Crystal & Symmetry & Case & Method & Remark & Result \\
\hline
RhNi3 & P63/mmc & (0001) surface, 4.1 Å film & r2SCAN & - & magnetic moment per atom 0.88 μB per atom \\
CuIn$_{5}$Se$_{8}$ & C2, No. 5 & neutral vacancy on the Se sublattice (site 3 of 4), 28-atom simulation cell, with respect to the elemental phases & PBEsol & doubtful & formation energy E$_{f}$ 1.48 eV \\
TaV2Mn3 & P4/mmm & neutral B interstitial, 24-atom cell, from the pure elements & r2SCAN & - & formation energy E$_{f}$ 1.79 eV \\
MoPd$_{12}$ & Im$\bar{3}$, No. 204 & neutral vacancy on the Pd sublattice, calculated in a cell of 26 atoms & HSE06 & - & density of electronic states g(E) within roughly 0.4 eV on either side of the Fermi level 0.701 states/eV per atom \\
Mn$_{3}$Ni$_{2}$ (110) surface & P4/mmm, No. 123 & slab thickness = 7.8 Å & PBEsol & doubtful & density of electronic states g(E) within roughly 0.2 eV on either side of the Fermi level 0.822 states/eV per atom; spin polarisation of the electronic states near the Fermi level -13.61 %; maximum atom-resolved spin moment 3.732 μB \\
MnFe$_{4}$PtNi$_{4}$ & P4mm, No. 99 & - & SevenNet-l3i5 (machine-learned potential) & doubtful: it relaxed to a cell whose proportions differ from the given one's by over 8% & stiffness matrix element C44 147.5 GPa; Poisson's ratio (Voigt–Reuss–Hill average) 0.343; longitudinal sound velocity v$_{l}$ (polycrystalline) 6.091 km s⁻¹; polycrystalline transverse sound velocity 2.976 km s⁻¹; Debye temperature from elastic wave velocities 436.8 K \\
CdZn$_{2}$SSe$_{2}$ (100) surface & I$\bar{4}$m2, No. 119 & slab thickness = 10.0 Å & r2SCAN+D4 & - & electron affinity χ 3.87 eV \\
ordered Cd$_{0.5}$Zn$_{0.5}$S & P$\bar{4}$m2, No. 115 & neutral vacancy on the Cd sublattice, calculated in a cell of 32 atoms & r2SCAN+D4 & doubtful & total spin moment m$_{s}$ of the cell 0.000 μB; maximum atom-resolved spin moment 0.000 μB \\